First-principles data

Within PBEsol+D3(BJ), a 2D sheet of Sn₃SSe₅ is found to have a directionally averaged hole effective mass (harmonic mean) of 0.385 mₑ.